| Compound | Space group | System | Theory | Remark | Result |
|---|---|---|---|---|---|
| LaOs₂Si₂ | I4/mmm | - | r2SCAN | not checked against measurements | product of bulk resistivity and electron mean free path for current along a, with constant mean free path 22.9 ×10⁻¹⁶ Ω m²; product of bulk resistivity and electron mean free path for current along c, with constant mean free path 10.0 ×10⁻¹⁶ Ω m²; direction-averaged ρ₀λ product (constant mean free path approximation) 16.1 ×10⁻¹⁶ Ω m² |
| β-LiAl | Fd-3m | - | LAK | not checked against measurements | ρ₀ × λ, isotropic constant electron mean free path 53.6 ×10⁻¹⁶ Ω m² |
| Li2CdGe | Fm-3m | r2SCAN structure | r2SCAN | the lattice has imaginary phonons at 295 K in one or more functionals | ρ₀ × λ, isotropic constant electron mean free path 11.9 ×10⁻¹⁶ Ω m² |
| Ti₂Pd₃ | Cmcm | r2SCAN structure, axes c < b < a | PBEsol | - | product of bulk resistivity and electron mean free path for current along a, with constant mean free path 20.8 ×10⁻¹⁶ Ω m²; ρ₀λ product along b (constant mean free path approximation) 16.0 ×10⁻¹⁶ Ω m²; product of bulk resistivity and electron mean free path for current along c, with constant mean free path 13.9 ×10⁻¹⁶ Ω m²; resistivity-mean free path product ρλ in the constant-λ approximation (from the orientationally averaged conductivity) 16.4 ×10⁻¹⁶ Ω m² |